| compound | symmetry | system | functional | result |
|---|---|---|---|---|
| ordered Cs0.5Rb0.5Cl | P-3m1, trigonal | ε_biax = +3% in the (0001) plane | DFT (PBEsol) | unit-cell parameter a 4.762 Å; length of lattice vector c 8.018 Å; density 3.050 g cm⁻³; mean NN distance 3.373 Å; shortest center-to-vertex distance in the Rb coordination polyhedron 3.342 Å; maximum distance from Rb to its first-shell neighbors 3.342 Å |
| FeInO3 | R32 | at 4 GPa | DFT (PBEsol) | unit-cell parameter a 5.246 Å; length of lattice vector c 13.89 Å; density 6.582 g cm⁻³; mean NN distance 2.009 Å; average of the 6 shortest interatomic distances from the In site 2.174 Å |
| PdAu4Cu3Sn4 | C2/m, monoclinic | +0.8% [010] uniaxial strain | DFT (PBE) | unit-cell parameter a 5.859 Å; b lattice parameter 13.29 Å; length of lattice vector c 5.860 Å; density 11.37 g cm⁻³; mean NN distance 2.737 Å; shortest center-to-vertex distance in the Cu coordination polyhedron 2.683 Å |
| Mg2SiGeN4 | Pc | +0.75% biaxial strain in the (010) plane | DFT (PBEsol) | unit-cell parameter a 5.126 Å; b lattice parameter 5.359 Å; length of lattice vector c 8.341 Å; density 3.764 g cm⁻³; mean NN distance 1.850 Å; shortest center-to-vertex distance in the Mg coordination polyhedron 2.074 Å |
| Ta2W2C3N | Fmm2, orthorhombic | ε_biax = -4.5% in the (001) plane | DFT (PBE) | unit-cell parameter a 5.477 Å; b lattice parameter 5.659 Å; length of lattice vector c 10.57 Å; density 15.80 g cm⁻³; mean NN distance 2.158 Å; shortest center-to-vertex distance in the N coordination polyhedron 2.168 Å |
| ordered Ba0.5Sr0.5Hf0.5Zr0.5O3 | P4/nmm, tetragonal | - | DFT (PBEsol) | unit-cell parameter a 5.861 Å; length of lattice vector c 8.289 Å; density 6.890 g cm⁻³; mean NN distance 2.240 Å |
| Tl2MnCrF7 | Imma, orthorhombic | - | PBE+U | unit-cell parameter a 7.914 Å; b lattice parameter 11.00 Å; length of lattice vector c 8.461 Å |
| ordered Zr0.5Hf0.5Si | P21/m, monoclinic | - | DFT (PBEsol) | unit-cell parameter a 5.240 Å; b lattice parameter 3.766 Å; length of lattice vector c 6.884 Å; density 7.969 g cm⁻³; mean NN distance 2.577 Å; lattice parameter β (conventional cell) 90.20 degrees |